We ran DFT-LDA on a P atom occupying a C lattice site (PC) in CMo₂Si₂Sr (P4/mmm) (sublattice concentration 1/4) and found that its density of electronic states g(E) within roughly 0.4 eV on either side of the Fermi level is 0.537 states/eV per atom. We ran r2SCAN meta-GGA on a neutral Ti-on-Ge antisite in TiPdGe (P-6m2) (36-atom cell) and found that its density of electronic states g(E) within roughly 0.4 eV on either side of the Fermi level is 0.657 states/eV per atom. We ran vdW-DF3-opt1 on TiNbAl2 (I-4m2) and found that its density of electronic states g(E) within roughly 0.4 eV on either side of the Fermi level is 0.667 states/eV per atom. We ran r2SCAN+D3(BJ) on a neutral As-site vacancy (VAs) (7-fold site) in As₂Sc₃ (Pnma) (supercell of 40 atoms) and found that its density of electronic states g(E) within roughly 0.4 eV on either side of the Fermi level is 0.764 states/eV per atom. We ran GGA-PBEsol on a Sb atom occupying a Sn lattice site (SbSn) (site 2 of 4) in Ge₅SiSn₄ (Cm) (sublattice concentration 1/12) and found that its density of electronic states g(E) within roughly 0.4 eV on either side of the Fermi level is 0.184 states/eV per atom. When As₂BaIrNi (I4̄m2) is calculated with DFT-LDA, the density of electronic states g(E) within roughly 0.4 eV on either side of the Fermi level is 0.829 states/eV per atom. We ran DFT-LDA on AgCu₄Ga₂LiS₈ (Amm2) and found that its density of electronic states g(E) within roughly 0.4 eV on either side of the Fermi level is 0.616 states/eV per atom. When a Ga atom occupying an In lattice site (GaIn) in B₂CaInO₆ (R3̄) (sublattice concentration 1/4) is calculated with GGA-PBEsol, the density of electronic states g(E) within roughly 0.4 eV on either side of the Fermi level is 0.494 states/eV per atom. We ran r2SCAN meta-GGA on Zn substituting for Pt in ThPt4Ge12 (Im-3) (1 in 8) and found that its density of electronic states g(E) within roughly 0.4 eV on either side of the Fermi level is 0.369 states/eV per atom. We ran r2SCAN meta-GGA on a Ti atom occupying a Ca lattice site (TiCa) in Ca₂In₈Pd (P4/mmm) (doped with 12.5% titanium) and found that its density of electronic states g(E) within roughly 0.4 eV on either side of the Fermi level is 0.419 states/eV per atom. We ran HSE06 hybrid DFT on a S atom occupying a Te lattice site (STe) (site 2 of 7) in HfPd₃SeTe₇ (P3m1) (sublattice concentration 1/21) and found that its density of electronic states g(E) within roughly 0.4 eV on either side of the Fermi level is 0.334 states/eV per atom. When a neutral Te vacancy (4-fold site) in Sc3Te4 (Cmmm) (28-atom cell) is calculated with HSE06 hybrid DFT, the density of electronic states g(E) within roughly 0.4 eV on either side of the Fermi level is 0.413 states/eV per atom. When a Mn atom occupying a Cu lattice site (MnCu) in CuRh₂Si (Fm3̄m) (sublattice concentration 1/8) is calculated with HSE12s, the density of electronic states g(E) within roughly 0.4 eV on either side of the Fermi level is 0.221 states/eV per atom, the DOS spin polarization near EF is -9.27 %, the net spin magnetisation per cell is 5.724 Bohr magnetons and the maximum atom-resolved spin moment is 4.312 Bohr magnetons. We ran DFT-LDA on a Cu atom occupying a Ga lattice site (Cu(Ga)) in CGaV₂ MAX phase (sublattice concentration 1/8) and found that its density of electronic states g(E) within roughly 0.4 eV on either side of the Fermi level is 0.586 states/eV per atom. When AuPd₂Sc₅ (I4/mcm) is calculated with r2SCAN meta-GGA, the density of electronic states g(E) within roughly 0.4 eV on either side of the Fermi level is 1.036 states/eV per atom. When a neutral Nb interstitial (Nbᵢ) in MoNbS₈W₂ (Pmm2) (supercell of 24 atoms) is calculated with DFT-LDA (remark: doubtful: the cells may differ in a second way, such as a distortion that only some of them made, so their differences needn't come from the stated change), the density of electronic states g(E) within roughly 0.4 eV on either side of the Fermi level is 0.271 states/eV per atom. When a Ti atom occupying a Nb lattice site (TiNb) in NbSc₂Zn (P4/mmm) (sublattice concentration 1/8) is calculated with DFT-LDA (remark: doubtful: the average over energy may be far from the value at the Fermi level itself, and can even change the other way), the density of electronic states g(E) within roughly 0.4 eV on either side of the Fermi level is 0.993 states/eV per atom. When an Y atom occupying a Nb lattice site (YNb) in rock-salt CNb (Fm3̄m) (sublattice concentration 1/27) is calculated with r2SCAN+D3(BJ)+SOC, the density of electronic states g(E) within roughly 0.4 eV on either side of the Fermi level is 0.353 states/eV per atom. When neutral C at an interstitial site (Cᵢ) in PPd₈Si₂ (P1̄) (supercell of 33 atoms) is calculated with r2SCAN meta-GGA, the density of electronic states g(E) within roughly 0.4 eV on either side of the Fermi level is 0.299 states/eV per atom. We ran r2SCAN meta-GGA on AlPt₆Ta (P4/mmm) and found that its density of electronic states g(E) within roughly 0.4 eV on either side of the Fermi level is 0.272 states/eV per atom. We ran r2SCAN meta-GGA on AuLa₈Pb₂Pt₅ (Fmm2) and found that its density of electronic states g(E) within roughly 0.4 eV on either side of the Fermi level is 0.668 states/eV per atom and its mixing energy relative to La₄Au₃Pb and La₄Pt₃Pb in the Pmm2 structure is 5.274 meV atom⁻¹. We ran GGA-PBEsol on a Ge atom occupying an O lattice site (GeO) (site 3 of 9) in Ba₂O₁₈Ru₇ (P1̄) (sublattice concentration 1/18) and found that its density of electronic states g(E) within roughly 0.4 eV on either side of the Fermi level is 0.586 states/eV per atom. We ran r2SCAN meta-GGA on a neutral Hf-on-Ir antisite defect (HfIr) in Au₃Hf₃Ir₂ (P6̄2m) (supercell of 24 atoms) (remark: doubtful) and found that its density of electronic states g(E) within roughly 0.4 eV on either side of the Fermi level is 0.541 states/eV per atom. We ran MS-B86bl on IrMg₃Zn₈ (P3m1) and found that its density of electronic states g(E) within roughly 0.4 eV on either side of the Fermi level is 0.266 states/eV per atom.